crystal; symmetry; case; method; remark; result
CuAgHgSiSeTe3; P1, No. 1; -; PET-OMAD-S (machine-learned potential); -; volume per atom 27.5 Å³ per atom
CsRbCaCl2Br2; I4mm, No. 107; -; PET-MAD-S 1.6 (machine-learned potential); -; "Hill-averaged shear modulus GH 8.68 GPa; Young's modulus (Voigt–Reuss–Hill average) 22.36 GPa; highest phonon frequency at q = 0 for the cell used in the calculation 286.0 cm⁻¹; Poisson's ratio (Hill) 0.288; longitudinal sound speed in the polycrystalline material 3.033 km/s; transverse sound velocity vt of the polycrystalline aggregate 1.655 km/s"
Mo3PdSe8; R-3, No. 148; -; HSE06; -; volume per atom 20.0 Å³ per atom
PtAu2Cu4; I4/mmm, No. 139; -; vdW-DF-cx; -; volume per atom 15.2 Å³ per atom
Cu5InF8; I-4, No. 82; -; HSE06; -; enthalpy of formation -1.51 eV atom⁻¹
NiAgIn4; P4/mmm, No. 123; -; LAK; -; volume per atom 23.5 Å³ per atom
MgAgInAl; Cm, No. 8; -; MACE-MPA-0 (machine-learned potential); -; "Hill-averaged shear modulus GH 16.86 GPa; Young's modulus (Voigt–Reuss–Hill average) 45.52 GPa; c11 82.43 GPa; c12 47.83 GPa; c13 33.15 GPa; c33 68.10 GPa"
Ir2Rh2Cu; Cm, No. 8; -; r2SCAN+D3(BJ); -; volume per atom 13.4 Å³ per atom
NaO2F2; C2/m; -; LDA; -; calculated energy gap 0.00 eV
inverse Heusler Mn2RuSn; F-43m, No. 216; -; PBEsol; doubtful: the cells may be in different spin or electronic states, so their differences needn't come from the stated change; net spin moment 1.52 Bohr magnetons per atom
W2N (ditungsten nitride); Pmmn, No. 59; -; MS-B86bl; -; volume per atom 12.1 Å³ per atom
Mg3CdTe4; P-43m, No. 215; -1.5% uniaxial strain along [111], other dimensions held; WC; -; "strain energy Es 1.476 meV atom⁻¹; σ (uniaxial, tension positive) -0.925 GPa"